Computed values

Compound  Symmetry  Case  Functional  Remark  Phonon frequency (below which 50% of the heat is carried) [THz]  Phonon mean free path (below which 50% of the heat is carried) [nm]
beta-Si3N4  -  Sb_Si, charge state -1, off-site Sb (interstitial–vacancy-like), free-carrier scattering neglected, defect concentration 1×10²⁰ cm⁻³, 300 K, RTA  PBEsol (partly with r²SCAN force constants) + T-matrix and Boltzmann transport  the same calculation in r2SCAN missed its lab check on dopants that give free carriers; the defect's scattering is probably a little low; this method makes the pure crystal's conductivity far too high  3.7  68
wurtzite InN  P63mc, hexagonal  Sb_In, +2 charge state, 1 × 10²⁰ defects per cm³, at 300 K within the relaxation time approximation, excluding scattering by free carriers  HSE06 (partly with r²SCAN force constants) + T-matrix and Boltzmann transport  the same calculation in r2SCAN missed its lab check on dopants that give free carriers; the defect's scattering is probably a little low  1.9  370